Simulation summary

rearranged form of amorphous SiO2 with F, after replacing 1.4 O per nm² by 2 F each, removal of one surface atom as SiF4(g), 1.45 nm² cell
functional: rev-vdW-DF2//r²SCAN+rVV10
remark: not checked against measurements; an upper bound; one patch of a glass that a learned potential made
removal energy of the most easily removed site found, with surface species providing any ligands: 6.37 eV

Cl-terminated Si(111) with one Cl per top-layer Si atom, removal of one surface atom as SiCl(g), 1.15 nm² surface cell
functional: r²SCAN+rVV10
remark: not checked against measurements; an upper bound
removal energy of the most easily removed site found, with surface species providing any ligands: 6.27 eV

initially unpassivated RuAl(110) with bromine adsorbed to an areal density of 4.0 atoms/nm², removal of one surface atom as Ru(g), 1.00 nm² surface cell
functional: r²SCAN+rVV10
remark: not checked against measurements; an upper bound; r2SCAN+rVV10's magnetism here may be an artefact
removal energy of the most easily removed site found, with surface species providing any ligands: 7.23 eV

initially bare TiN (100) (11.2 nm⁻² N → O), removal of one surface atom as NO(g), 0.71 nm² surface cell
functional: RPBE//r²SCAN+rVV10
remark: not checked against measurements; an upper bound; the slab may be too thin
removal energy of the most easily removed site found, with surface species providing any ligands: 8.12 eV

initially unpassivated InP(110) with chlorine adsorbed to an areal density of 8.2 atoms/nm², removal of one surface atom as InCl(g), 1.47 nm² surface cell
functional: rev-vdW-DF2//r²SCAN+rVV10
remark: not checked against measurements; a rebuilt layer, which a real surface needn't reach; an upper bound
removal energy of the most easily removed site found, with surface species providing any ligands: 1.45 eV

initially clean Ge(100)-p(2×2) with buckled dimers after adsorption of 4.7 F atoms per nm², removal of one surface atom as GeF(g), 1.28 nm² surface cell
functional: HSE06//r²SCAN+rVV10
remark: not checked against measurements; an upper bound
removal energy of the most easily removed site found, with surface species providing any ligands: 4.27 eV

O-covered Cu(111) at a coverage of 4.6 O atoms/nm², starting from the clean surface, removal of one surface atom as Cu(g), 0.66 nm² surface cell
functional: r²SCAN+rVV10
remark: not checked against measurements; an upper bound
removal energy of the most easily removed site found, with surface species providing any ligands: 5.24 eV

F-covered Al(111) at a coverage of 3.6 F atoms/nm², starting from the clean surface, removal of one surface atom as AlF(g), 0.83 nm² surface cell
functional: RPBE//r²SCAN+rVV10
remark: not checked against measurements; a rebuilt layer, which a real surface needn't reach; an upper bound
removal energy of the most easily removed site found, with surface species providing any ligands: 1.64 eV

initially bare AlN(10-10), after replacing 3.2 N per nm² by 3 F each, removal of one surface atom as AlF3(g), 0.93 nm² cell
functional: RPBE//r²SCAN+rVV10
remark: not checked against measurements; an upper bound
removal energy of the most easily removed site found, with surface species providing any ligands: 5.22 eV

initially bare W(110), after adsorbing 3.5 F per nm², removal of one surface atom as W(g), 0.85 nm² cell
functional: rev-vdW-DF2//r²SCAN+rVV10
remark: not checked against measurements; an upper bound
removal energy of the most easily removed site found, with surface species providing any ligands: 9.53 eV

initially bare NiAl(110), after adsorbing 17.3 H per nm², removal of one surface atom as Ni(g), 0.92 nm² cell
functional: rev-vdW-DF2//r²SCAN+rVV10
remark: not checked against measurements; an upper bound
removal energy of the most easily removed site found, with surface species providing any ligands: 5.53 eV

bare HfO2(001) (monoclinic, rearranged, 11.4 HCl adsorbed per nm²), removal of one surface atom as H2O(g), 1.05 nm² surface cell
functional: r²SCAN+rVV10
remark: not checked against measurements; a rebuilt layer, which a real surface needn't reach; an upper bound
removal energy of the most easily removed site found, with surface species providing any ligands: 1.00 eV

HF-dosed β-Si3N4(0001) with 6.0 nm⁻² NH2 and 6.0 nm⁻² NH, at HF coverage 2.7 nm⁻², removal of one surface atom as NH3(g), 1.50 nm² surface cell
functional: RPBE//r²SCAN+rVV10
remark: not checked against measurements; an upper bound
removal energy of the most easily removed site found, with surface species providing any ligands: 0.09 eV

2×1 dimer-reconstructed (100) face of Si0.5Ge0.5, with one H bonded to each dimer atom, once it has adsorbed 3.3 × 10¹⁴ O cm⁻², removal of one surface atom as SiH(g), 1.23 nm² surface cell
functional: r²SCAN+rVV10
remark: not checked against measurements; a rebuilt layer, which a real surface needn't reach; an upper bound; one random arrangement of the alloy
removal energy of the most easily removed site found, with surface species providing any ligands: 6.61 eV

initially bare Au(100), after adsorbing 17.8 Br per nm², removal of one surface atom as AuBr(g), 1.34 nm² cell
functional: r²SCAN+rVV10
remark: not checked against measurements; a rebuilt layer, which a real surface needn't reach; an upper bound
removal energy of the most easily removed site found, with surface species providing any ligands: 2.07 eV

hydroxylated monoclinic ZrO2 (-111) surface with 4.5 bridging OH/nm², after uptake of 0.8 HF/nm², removal of one surface atom as H2O(g), 1.33 nm² surface cell
functional: HSE06//r²SCAN+rVV10
remark: not checked against measurements; a rebuilt layer, which a real surface needn't reach; an upper bound
removal energy of the most easily removed site found, with surface species providing any ligands: 0.99 eV

4H-SiC(0001), with one H on each top Si atom, after adsorbing 12.2 O per nm², removal of one surface atom as Si(g), 0.98 nm² surface cell
functional: r²SCAN+rVV10
remark: not checked against measurements; a rebuilt layer, which a real surface needn't reach; an upper bound; on the hexagonally stacked one of this polytype's two terraces
removal energy of the most easily removed site found, with surface species providing any ligands: 12.96 eV

hydroxylated α-Al2O3(0001) with 15.3 bridging OH/nm², after adsorption of 1.5 HCl/nm², removal of one surface atom as H2O(g), 1.37 nm² surface cell
functional: r²SCAN+rVV10
remark: not checked against measurements; an upper bound
removal energy of the most easily removed site found, with surface species providing any ligands: 1.34 eV

OH-terminated MgO(111) (initial bridging hydroxyl density 13.1 nm⁻²) with 6.6 OH/nm² exchanged for Cl, removal of one surface atom as MgCl2(g), 0.92 nm² surface cell
functional: HSE06//r²SCAN+rVV10
remark: not checked against measurements; an upper bound
removal energy of the most easily removed site found, with surface species providing any ligands: 2.65 eV

hydroxylated β-Ga2O3(010) slab with terminal and bridging OH densities of 5.8 and 5.8 nm⁻², respectively, plus 4.4 adsorbed HF per nm², removal of one surface atom as H2O(g), 1.37 nm² surface cell
functional: rev-vdW-DF2//r²SCAN+rVV10
remark: not checked against measurements; an upper bound
removal energy of the most easily removed site found, with surface species providing any ligands: 0.89 eV

rearranged form of fluorinated rutile TiO2(110), with terminal F and bridging F, after replacing 3.5 O per nm² by 2 F each, removal of one surface atom as TiF4(g), 1.15 nm² surface cell
functional: r²SCAN+rVV10
remark: not checked against measurements; a rebuilt layer, which a real surface needn't reach; an upper bound; sensitive to the slab's thickness
removal energy of the most easily removed site found, with surface species providing any ligands: 1.57 eV

initially bare wurtzite ZnO(10-10), after adsorbing 6.0 HCl per nm², removal of one surface atom as ZnCl2(g), 1.34 nm² cell
functional: rev-vdW-DF2//r²SCAN+rVV10
remark: not checked against measurements; an upper bound
removal energy of the most easily removed site found, with surface species providing any ligands: 1.89 eV

NiSi(010) (Pnma, b < a and b < c) with 14.2 Cl atoms per nm² adsorbed on the clean surface, removal of one surface atom as SiCl4(g), 1.13 nm² surface cell
functional: r²SCAN+rVV10
remark: not checked against measurements; a rebuilt layer, which a real surface needn't reach; an upper bound; the starting surface has a lower form
removal energy of the most easily removed site found, with surface species providing any ligands: 0.83 eV

Cl-covered Ag(111) at a coverage of 6.9 Cl atoms/nm², starting from the clean surface, removal of one surface atom as AgCl(g), 0.86 nm² surface cell
functional: RPBE//r²SCAN+rVV10
remark: not checked against measurements; an upper bound
removal energy of the most easily removed site found, with surface species providing any ligands: 0.81 eV